Q: What does one-shot HSE06 on r2SCAN+rVV10 orbitals and geometries give for an unsupported (111) nanosheet comprising 5 cationic layers of orthorhombic Pbcn-HfO₂ (Miller indices referred to a 4.9 × 5.7 × 5.2 Å cell, under -1.5% biaxial strain, clean surfaces) (remark: not checked against measurements)?
A: The energy of the equally strained crystal that it was cut from relative to the bulk monoclinic (P21/c) phase without strain is 87.6 meV per cation.

Q: What does PBEsol on r2SCAN+rVV10 geometries give for a polar o-phase (Pca21) ZrO₂ (101) film with 8 layers of metal ions and vacuum on both sides (polarization axis c, -1.5% applied biaxial strain, adsorbate-free, faces identified by their as-cleaved polarity) (remark: not checked against measurements)?
A: The energy of the equally strained crystal that it was cut from relative to the bulk monoclinic (P21/c) phase without strain is 64.1 meV per cation.